Simulation summary

Formula; Symmetry; Method; Result
Na3CrPu2Te6; C2/m; r²SCAN+rVV10; "sizes of spin moments (with spin-orbit coupling, Cr) 3.37 μB; sizes of spin moments (with spin-orbit coupling, Pu) 4.76 μB; net spin moment (with spin-orbit coupling) 12.74 μB per formula unit"
TlMoF4; C2/c; r²SCAN+U; sizes of spin moments (with spin-orbit coupling, Mo) 1.71 μB
Fr2NaGdCl6; Fm-3m; r²SCAN+rVV10; "sizes of spin moments (with spin-orbit coupling, Gd) 6.91 μB; net spin moment (with spin-orbit coupling) 6.97 μB per formula unit"
Pt2NiGe; P4/mmm; DFT (r2SCAN); sizes of spin moments (with spin-orbit coupling, Ni) 0.56 μB
K2ScPuO6; Fm-3m; r²SCAN+U; sizes of spin moments (with spin-orbit coupling, Pu) 1.13 μB
K2BaOsO4; I-4m2; DFT (r2SCAN); "sizes of spin moments (with spin-orbit coupling, Os) 0.76 μB; net spin moment (with spin-orbit coupling) 1.91 μB per formula unit"
NiPt6In; P4/mmm; DFT (r2SCAN); sizes of spin moments (with spin-orbit coupling, Ni) 1.15 μB
LaCo4Sb12; Im-3; DFT (r2SCAN); "sizes of spin moments (with spin-orbit coupling, La) 0.19 μB; sizes of spin moments (with spin-orbit coupling, Co) 0.72 μB; net spin moment (with spin-orbit coupling) 2.94 μB per formula unit"
TiNiRhSn; I-4m2; DFT (r2SCAN); "sizes of spin moments (with spin-orbit coupling, Ti) 0.22 μB; sizes of spin moments (with spin-orbit coupling, Ni) 0.57 μB; sizes of spin moments (with spin-orbit coupling, Rh) 0.20 μB; net spin moment (with spin-orbit coupling) 1.02 μB per formula unit"
La2YbH8; Immm; DFT (r2SCAN); "sizes of spin moments (with spin-orbit coupling, Yb) 0.14 μB; net spin moment (with spin-orbit coupling) 0.12 μB per formula unit"
K3Cu2HgF9; C2; r²SCAN+U; sizes of spin moments (with spin-orbit coupling, Cu) 0.79 μB
Li2CaNpCl8; P-1; r²SCAN+U; "sizes of spin moments (with spin-orbit coupling, Np) 2.72 μB; net spin moment (with spin-orbit coupling) 2.87 μB per formula unit"
TiTa2VC4; P2/m; DFT (r2SCAN); sizes of spin moments (with spin-orbit coupling, V) 0.68 μB
RbLiNpSe3; P2_1/m; r²SCAN+rVV10; sizes of spin moments (with spin-orbit coupling, Np) 2.84 μB
Ba2FeReO6; I4/mmm; r²SCAN+U; "sizes of spin moments (with spin-orbit coupling, Fe) 3.46 μB; sizes of spin moments (with spin-orbit coupling, Re) 0.42 μB; net spin moment (with spin-orbit coupling) 3.03 μB per formula unit"
KPuO2(NO3)3; C2/c; r²SCAN+U; "sizes of spin moments (with spin-orbit coupling, Pu) 1.52 μB; net spin moment (with spin-orbit coupling) 1.89 μB per formula unit"